According to r²SCAN, Al1 N2 Sc1 (#29) has an average volume per atom of 11.9 A^3/atom.